Calculated properties

r2SCAN on HSE06 geometries gives a Zn–In defect pair (Zn_Ga–In_Ga) in wurtzite GaN (charge 0, spin 1/2, about Cs symmetry, nucleus: Ga with 4 N at 1.93 to 1.96 Å, 1.95 Å from the atom with the most spin, mean of 2 alike) a nuclear quadrupole coupling constant (NQCC) of gallium-69 of 9.75 MHz and a N↑ − N↓ in the atom's Voronoi cell of -0.003 electrons. r2SCAN+rVV10 gives the reaction HF(g) → HF(surface, split or whole) on 6.5 HF nm⁻² on initially bare Si0.5Ge0.5(100) with p(2×2) buckled dimers (lateral cell area of 1.23 nm²) (remark: this method missed its lab check on metals; a rebuilt layer, which a real surface needn't reach; one random arrangement of the alloy) a mean ΔE_rxn from zero up to this coverage of -2.21 eV and a coverage-averaged reaction energy, 4.9 nm⁻² → this coverage of -1.60 eV.